First-principles data

## gas-phase dissociation BBr3(py)⁻ → BBr2(py)⁻ + Br, py: pyridine
ωB97M-V//ωB97X-D3(BJ) results
remark: not checked against measurements
dissociation energy D_0: 3.51 eV

## model native oxide of Mo: a-MoO3, 4.1 OH nm⁻², reaction MoCl5 → MoCl4* + Cl* at a full inhibitor layer of aniline (bound by aniline + OH* → C6H6N* + H2O; 2.7 per nm²), 1.46 nm² supercell
r2SCAN+rVV10 results
remark: not checked against measurements; one patch of a glass that a learned potential made
ΔE_rxn (separated reactants → adsorbed products): -1.01 eV

## Ca-Ti co-doped wurtzite AlN with 16.7% Ca and 16.7% Ti on the cation sites, zero stress, one Al32Ca8Ti8N48 special quasirandom structure (SQS)
DFT-PBEsol results
longitudinal acoustic velocity along c (open circuit): 8.57 km s⁻¹

## (0001) surface of β-Si3N4 covered by 6.0 NH2 and 6.0 NH per nm², reaction N-H* + ZrCl4 → N-ZrCl3* + HCl (first ligand exchange), 1.50 nm² surface cell
transition-state theory on r2SCAN+rVV10 results
remark: this method missed its lab check on barriers; a higher saddle may lie on the way; other bonds change too; the products lie above the transition state
log10 of the rate coefficient in s⁻¹ for crossing the barrier out of the adsorbed state at 100 °C: -0.3
log10 of the rate coefficient in s⁻¹ for crossing the barrier out of the adsorbed state at 200 °C: 2.5
log10 of the rate coefficient in s⁻¹ for crossing the barrier out of the adsorbed state at 300 °C: 4.4
log10 of the rate coefficient in s⁻¹ for crossing the barrier out of the adsorbed state at 400 °C: 5.7

## gas-phase dissociation Hf(SiMe3)Cl3⁻ → Hf(SiMe3)Cl2⁻ + Cl
ωB97M-V//ωB97X-D3(BJ) results
remark: not checked against measurements; a ground state's spin is unsure
dissociation energy D_0: 5.54 eV

## IrAl (CsCl prototype), Σ5 (310)[001] symmetric tilt grain boundary, interstitial O, one solute per 0.85 nm² of boundary area
DFT-r2SCAN results
remark: not checked against measurements
Rice-Wang change in work of separation per solute atom, solute at its most stable site on either fracture surface (negative if embrittling): -1.23 eV
change in ideal work of separation per area, solute in its most stable free-surface site on either side: -0.23 J/m^2
surface binding energy of the solute with respect to an interstitial site in bulk IrAl, most stable site on either fracture surface, negative for binding: -4.45 eV

## one Ca atom on defect-free freestanding single-layer 1T-HfS2, at the site where it adsorbs
r2SCAN+rVV10 results
electrons lost by Ca according to Bader charge analysis: 1.53 e
shortest calcium–sulfur distance: 2.60 Å

## silanol-terminated SiO2 (α-cristobalite, (101) face) with 4.9 single ≡Si–OH sites per nm², surface O atom (bonded to H and Si, and to Hf of the adsorbate; donating an H bond to O; level with the adsorbate-free surface's top heavy atom) beside the adsorbed product of the step O-Hf(NEtMe)3* + N2H4 → O-Hf(NEtMe)2(NHNH2)* + HNEtMe (earlier: Hf(NEtMe)4 binds at O-H and loses NEtMe as HNEtMe), adsorbed at a surface density of 0.61 × 10¹⁴ per cm²
r2SCAN on r2SCAN+rVV10 geometries results
remark: the product may have lower forms
initial-state Bader charge of O (no core hole): -1.49 e
q_Bader(O) with the core hole (hole charge included): -0.91 e

## bare Cu(111) slab, reaction HfCp2Cl2 → Hf(C5H5)2Cl* + Cl* (HfCp2Cl2 = dichlorobis(cyclopentadienyl)hafnium) at a full inhibitor layer of acetic acid (bound by AcOH → C2H3O2* + ½ H2; 6.7 per nm²), less one molecule per cell,, 1.48 nm² supercell
r2SCAN+rVV10 results
remark: the inhibitors move aside, over an unknown barrier
Bader net atomic charge of the reacting Cu at the saddle point: 0.18 e
Bader net atomic charge of the reacting Hf at the saddle point: 2.05 e
Bader net atomic charge of the reacting Cl at the saddle point: -0.62 e

## CoSi [P213], free-standing 1.1 nm thick (100) film, 20 atomic layers, both faces Co/Si-terminated and cut 0.87 Å above the next Co/Si layer, with 5.2 O atoms/nm² adsorbed in an ordered layer on the top face
PBEsol on rescaled r2SCAN geometries results
density of states at the Fermi energy per conductor atom: 0.652 states/(eV atom)

## substitutional N at the O site in amorphous InGaZnO4, site-averaged
DD-PBE0 results
remark: a learned potential made the glass; not checked against measurements, and a related check on crystals missed
reaction energy for filling the oxygen vacancy with ½N2 (charge state 0 → -1, Fermi level at the CBM, negative if favorable): -0.16 eV
reaction energy for filling the oxygen vacancy with ½N2 (charge state +2 → -1, Fermi level at the CBM, negative if favorable): -1.06 eV

## reaction Ti(N(CH3)2)(Cp)* → Ti(N(CH3)2)* + (Cp)* on Si-terminated C49-TiSi2(021) (axes a < c < b)
harmonic transition-state theory on r2SCAN+rVV10//rev-vdW-DF2 results
remark: the same calculation in rev-vdW-DF2 missed its lab check on barriers
log10 k_f(200 °C) in s⁻¹: -2.0
log10 k_f(300 °C) in s⁻¹: 0.9
log10 k_f(400 °C) in s⁻¹: 3.0
log10 of the reverse rate coefficient in s⁻¹ per surface site at 300 °C, for unit coverages of the reacting species: 6.8

## YAl [Cmcm], randomly placed Y atoms on Al sites, 6.2 per 100 lattice sites, or 12% of the Al sites
DFT-PBEsol results
remark: even the perfect host changes shape in PBEsol, so it may not keep this structure; a cell changed shape, which a film might not allow
typical Al–Al nearest-neighbor distance: 2.73 Å
typical shortest Al–Y distance for each Al atom: 3.02 Å
typical Y–Y nearest-neighbor distance: 3.30 Å

## gaseous Ta(SH)2, name: bis(sulfanyl)tantalum
binary-encounter-Bethe (BEB) theory on Hartree-Fock orbitals with an ωB97M-V threshold results
remark: not checked against measurements; Hartree-Fock's electronic state may differ from DFT's; a ground state's spin is unsure
ionization rate constant K_iz for Maxwellian electrons at T_e = 2 eV: 8.3e-16 m³/s
ionization rate constant K_iz for Maxwellian electrons at T_e = 3 eV: 5.2e-15 m³/s
ionization rate constant K_iz for Maxwellian electrons at T_e = 5 eV: 2.7e-14 m³/s
ionization rate constant K_iz for Maxwellian electrons at T_e = 10 eV: 1.2e-13 m³/s

## bare W(110), reaction Mo(NtBu)2(NMe2)2 → Mo(NtBu)(NMe2)2* + NtBu* (Mo(NtBu)2(NMe2)2 = bis(tert-butylimido)bis(dimethylamido)molybdenum) at a full inhibitor layer of ethanol (bound by EtOH → C2H5O* + ½ H2; 6.7 per nm²), 1.48 nm² cell
r2SCAN+rVV10 results
remark: not checked against measurements; a structure isn't fully relaxed; from a constrained structure, not a true saddle; its electronic state is in doubt; the inhibitors move aside, over an unknown barrier
E_TS relative to the separated reactants: 7.02 eV
ΔE‡ (from the adsorbed state): 7.83 eV
ΔE_TS, inhibited minus uninhibited surface, each at its best site: 12.20 eV

## stack of monoclinic HfO2(010) between W(110) electrodes, at interface 1
LAK results
remark: one small model of the interface; the same calculation in HSE06 failed its lab check
metal/oxide electron barrier height: 1.17 eV